Calculated properties

Compound; Space group; Method; Cell volume per atom [Å^3/atom]
ilmenite-type MnNiO3; R-3; r2SCANh; 9.3
Mo3MgB8; Fmmm; r2SCAN meta-GGA; 8.7
Mg3C4H4Cl6; P-1; r2SCAN+rVV10; 14.9
Zn7Cu4PdRh4Ge2; P4/mmm; r2SCAN meta-GGA; 13.1
Ni5Zn3GaAs; Cm; r2SCAN+rVV10; 11.8
NaSbTe2; R-3m; r2SCAN+rVV10; 31.0
CdZnP4; Pc; r2SCAN meta-GGA; 21.4
PbPd3Mn2; P4/nmm; r2SCAN meta-GGA; 17.8